| Compound | Symmetry | Case | Functional | Remark | Result |
|---|---|---|---|---|---|
| InP | - | Ga atom occupying a P lattice site, charge -2, atom: In with 1 Ga at 2.50 Å and 3 P at 2.60 Å, 2.5 Å from the defect | r²SCAN ΔSCF | such values missed their lab check, which had only other elements; one k-point can split like atoms by about 0.3 eV | ΔE$_{B}$(In 3d) relative to the perfect crystal -1.17 eV; initial-state In 3d binding-energy shift with respect to the pristine crystal -1.07 eV; final-state term of the In 3d CLS (referenced to the defect-free bulk) -0.10 eV |
| Si(100)-(2×1), with one H on each dimer atom, carrying the product of MoO2Br2 → MoOBr2(H)* + O* (with what it took from the surface in brackets) | - | reaction MoHOBr2* + H2 → MoH2OBr* + HBr, lateral cell area 1.18 nm², under 10 Pa of gas | transition-state theory on HSE06-D3(BJ)//r²SCAN+rVV10 | not checked against measurements | activation energy for reaction out of the adsorbed state from the Arrhenius equation at 250 °C 0.73 eV; log10[k(250 °C)/s⁻¹] for the adsorbed precursor state reacting 2.6; decadic logarithm of the reverse reaction rate constant, k in s⁻¹, at 250 °C 7.8; log10 of the desorption rate constant of the gaseous product in s⁻¹ at 250 °C 12.6; log10 of the probability of reaction per gas-surface collision at 250 °C -9.5 |
| amorphous HfO2 with 6.7 OH per nm² | - | reaction O-H* + HfCpCl3 → O-Hf(C5H5)Cl2* + HCl (HfCpCl3 = trichloro(cyclopentadienyl)hafnium), 1.19 nm² cell, gas at 10 Pa | transition-state theory on HSE06-D3(BJ)//r²SCAN+rVV10 | r2SCAN+rVV10 missed its lab check on sticking probabilities; from a constrained structure, not a true saddle; one patch of a glass that a learned potential made; with estimated vibrations | lg(r$_{net}$ / s⁻¹) per site, competing pathways excluded, T = 150 °C -0.3; lg(r$_{net}$ / s⁻¹) per site, competing pathways excluded, T = 250 °C 2.2; lg(r$_{net}$ / s⁻¹) per site, competing pathways excluded, T = 350 °C 3.6; lg(r$_{net}$ / s⁻¹) per site, competing pathways excluded, T = 450 °C 4.0 |
| hydroxylated (0001) surface of wurtzite ZnO with 5.6 bridging OH groups per nm² | - | aniline adsorbed, 1.08 nm² surface unit cell | HSE06-D3(BJ)//r²SCAN+rVV10 | not checked against measurements; includes a rearrangement of the surface; the polar slab has an unscreened field | energy of molecular adsorption, with negative values meaning bound -1.70 eV |
| alpha-quartz SiO2 | P3221 | F on O's site next to P on Si's site, charge -1, spin 1/2, about C1 symmetry, nucleus: F with 1 Si at 1.69 Å, part of the defect, 2.64 Å from the atom with the most spin | r²SCAN on HSE06 geometries | this charge is never the stable one | site spin magnetisation (Voronoi-cell integration) 0.042 electrons |
| non-crystalline In–Ga–Zn oxide with [In]:[Ga]:[Zn] = 1:1:2 | - | Zn atom (bonded to 4 O; 3.21 Å from the defect) at an O vacancy holding one H (charge +1; as H on metal; the missing O was bonded to 2 Ga and 1 Zn; nearest metals Ga at 1.7 Å, Ga at 1.9 Å, Zn at 2.0 Å, In at 3.2 Å and Zn at 3.4 Å) | HSE06 on r²SCAN geometries | such values missed their lab check; a learned potential made the glass; the sign means little, as η is near 1 | C_Q(⁶⁷Zn) -22.5 MHz |
| hydrogenated amorphous silicon (a-Si:H) containing 10% hydrogen (H$_{12}$Si$_{108}$ supercell) | - | one triplet O2 molecule, at rest in the lowest-energy site of one cell, centered 2.8 Å from the nearest atom of the pristine glass, shortest contact O–Si 2.49 Å | r²SCAN+rVV10 | a learned potential made the glass; the search can miss sites where the gas takes an electron or reacts; for the intact gas, which may also react with the glass; the gas is partly an ion, which semilocal DFT favours; some of the gas's spin passes to the glass | harmonic wavenumber ν̃ of the highest-frequency guest mode in a rigid glass matrix 1180 cm⁻¹; rigid-host harmonic frequency ω of guest mode 2 (in descending order of frequency) 230 cm⁻¹; 3rd highest harmonic vibrational wavenumber of the guest in the rigid glass 150 cm⁻¹; 4th highest guest harmonic frequency in the frozen-host approximation 140 cm⁻¹; 5th highest guest harmonic frequency in the frozen-host approximation 110 cm⁻¹; 6th highest guest harmonic frequency in the frozen-host approximation 70 cm⁻¹ |
| gaseous Ir(OH)3 | - | name: trihydroxoiridium | ωB97X-D3(BJ) | - | Hirshfeld charge on Ir 0.29 e; Hirshfeld charge on each OH ligand -0.10 e |
| amorphous InZnO_x (In/Zn = 2/1) | - | In atom (neighbours O at 2.06, 2.10, 2.11, 2.12 and 2.17 Å; nearest metal Zn at 3.05 Å; 4.15 Å from the defect) at an O vacancy holding two H (charge +1; as two H on metals; the missing O was bonded to 3 In and 1 Zn; nearest metals In at 2.2 Å, In at 2.2 Å, In at 2.5 Å, Zn at 2.6 Å and In at 3.3 Å) | DFT-r2SCAN | a learned potential made the glass; the structure isn't a minimum in HSE06; this method's Ga and In couplings were 30 to 70% too small in two measured radicals; the isotropic part lacks core polarization; this form is never the stable one in HSE06 | isotropic hyperfine interaction with the indium-115 nucleus -59.1 MHz; A$_{min}$(¹¹⁵In) (hyperfine principal value of smallest magnitude) -56.8 MHz; principal ¹¹⁵In hyperfine coupling constant of intermediate magnitude -59.8 MHz; ¹¹⁵In hyperfine coupling tensor principal component (largest in magnitude) -60.6 MHz |
| H-passivated Si(001)-2×1, except at the reaction site, with a single subsurface Ga atom just below that site | - | reaction Cl* + H* → HCl(g) (recombinative desorption) at neighbouring atoms of two dimers in one row (Si-Cl and Si-H), surface cell area 2.36 nm² | r²SCAN+rVV10 | not checked against measurements | ΔE$_{rxn}$ (separated products) 2.41 eV |
| one adsorbed Mo atom on the bare (100) surface of ZrN | - | - | rev-vdW-DF2 | the same calculation in r2SCAN+rVV10 missed its lab check on barriers; the program warned about an electronic state | activation energy for adatom hopping along the easiest direction 1.274 eV |
| Nb | Im-3m, #229 | diffusion of interstitial Ru | DFT-r2SCAN | this method missed its lab check | E$_{saddle}$,max − E$_{sub}$ 3.49 eV |
| the reaction AlCl3* + RhCl3* → AlCl4* + RhCl2* on Al/Rh-terminated RhAl(110) | - | - | RPBE//rev-vdW-DF2 | this method puts whole depositions too far uphill | reaction energy at infinite separation of the adsorbed species -0.68 eV |
| reaction Ru(Me-amd)2(CO)2* + H* → Ru(Me-amd)(CO)2* + HMe-amd* on Ru(0001) precovered with 5.0 H per nm² | - | 1.59 nm² cell, HMe-amd: N,N'-dimethylacetamidine, Me-amd: N,N'-dimethylacetamidinate | optB88-vdW//rev-vdW-DF2 | the same calculation in rev-vdW-DF2 missed its lab check on clean surfaces' barriers; the saddle has no imaginary mode on a rigid slab; the search may have missed a lower arrangement of the layer; the barrier may be too low, as DFT didn't follow the whole path; DFT didn't follow the whole path | activation energy E$_{a}$ (reference: reactants adsorbed separately) 0.68 eV |
| bridged organosilica glass (SiCOH) with 25% CH$_{2}$ and 75% O bridges (simulated as Si$_{32}$C$_{16}$O$_{48}$H$_{32}$) | - | reaction Si-O + HF → Si-F + H-O of one molecule with one Si-O bond, site selected as typical, Si–O distance 1.62 Å, first shell of 4 O for the attacked Si and 2 Si for the leaving O, Si–O–Si = 144° | transition-state theory on r²SCAN+rVV10 | not checked against measurements; the glass is a bond-switching model; may be several orders of magnitude too high; no tunnelling or back reaction | log10(k/s⁻¹) at 25 °C, with the molecule already next to the bond -11.9; log10 of the reaction rate per bond in s⁻¹ at 25 °C, in equilibrium with the gas at 1 bar -11.9 |
| bare (111)-oriented copper surface | - | O atom (bonded to C, and to Cu of the surface) of intact adsorbed MeCHO, at a coverage of 1.14/nm² | PBEsol ΔSCF on r²SCAN+rVV10 geometries | not checked against measurements | core-level O 1s binding-energy shift (relative to O bonded to C in gaseous MeCHO, after adding the adsorbate-free surface's work function) -1.85 eV |
| N on O's site in amorphous In-Ga-Zn oxide (In:Ga:Zn = 2:1:3) | - | at an O site originally bonded to Ga at 1.86 Å, Zn at 1.95 Å, Ga at 1.95 Å | HISS | a learned potential made the glass; not checked against measurements, and a related check on crystals missed; one site in one model | trap depth E$_{c}$ − E$_{t}$ (1+/1−) 1.05 eV; trap level E$_{t}$ − E$_{v}$ (1+/1−) 2.07 eV |
| isolated system of one neutral phosphorus atom and one neutral gold atom | - | for the lowest state found, signed by the polarity of the gold end | scalar-relativistic r²SCAN | - | electric dipole moment at an internuclear distance of 1.2 Å 0.33 D; electric dipole moment at an internuclear distance of 1.3 Å 0.71 D; electric dipole moment at an internuclear distance of 1.4 Å 0.99 D; electric dipole moment at an internuclear distance of 1.5 Å 1.21 D; electric dipole moment at an internuclear distance of 1.6 Å 1.37 D; electric dipole moment at an internuclear distance of 1.8 Å 1.55 D |
| N-substituted 3C-SiC (F-43m) at a doping level of 1.5×10²¹ atoms/cm³ (3.12% of C lattice positions) | - | neutral dopants arranged periodically, cell fixed to the undoped r2SCAN cell | DFT-r2SCAN | not checked against measurements | direction-averaged linear strain of the lattice at zero stress -0.148 %; dopant lattice expansion coefficient β = (Δa/a)/N -0.98 Å³; calculated ΔE$_{g}$ from dopant-induced strain only -0.003 eV |
| bare bixbyite In2O3(111) | - | ligand transfer O* + NbCl5 → O-NbCl4* + Cl*, which hands Cl to a top In atom (originally bonded to 5 O), 1.78 nm² cell | ωB97M-V//r²SCAN+rVV10 | not checked against measurements | adsorption energy of the reactant in the initial state, negative when bound -3.08 eV |
| substitutional tantalum impurity on a host site 2.2 Å below the stepped (211) face of iridium | - | - | rev-vdW-DF2 | this method missed its lab check on pure metals | formation energy of substitutional Ta on the Ir site (referenced to the elemental solids) -2.48 eV; segregation energy E$_{seg}$ with respect to the same type of site at a depth of 4.6 Å (negative if this site is favoured) -0.48 eV |
| first transition state in the aqueous oxidation of the Si-H bond of Si(OSiH3)3-H (a cluster model of silicon's native oxide) by H2O2 with HF | - | 3 further explicit waters, etchant at 1 mol/L, its parts already together, multistep oxidation; at this point: Si-O forms and H transfer | ωB97M-V/SMD//B3LYP-D4 | - | Si(central)–H(leaving) Wiberg index 0.82; IAO partial charge of the central Si 1.62 e; partial charge on the leaving hydrogen from intrinsic atomic orbital analysis -0.21 e; Wiberg index for the partially formed Si-O bond 0.26 |
| Si(nPr)(OMe)3 adsorbed on bare Mo(110) | - | molecularly adsorbed at 0.65 per nm² | r²SCAN+rVV10 | at best metastable, as a reacted form is lower in r2SCAN+rVV10 | distortion energy of the surface on adsorption 0.13 eV; adsorbate contribution to the deformation energy 0.38 eV; interaction energy of the strained adsorbate and surface in the distortion/interaction analysis -2.45 eV; non-local van der Waals contribution to the adsorption energy -0.80 eV |
| isolated system of one neutral carbon atom and one neutral rhenium atom | - | lowest electronic state found, classical scattering, repulsive part of the potential, vs. center-of-mass energy | scalar-relativistic PBE0 | not checked against measurements | diffusion cross-section Q⁽¹⁾ at E = 100 eV 2.58 Å²; diffusion cross-section Q⁽¹⁾ at E = 300 eV 1.58 Å²; diffusion cross-section Q⁽¹⁾ at E = 1000 eV 0.794 Å²; diffusion cross-section Q⁽¹⁾ at E = 3000 eV 0.372 Å² |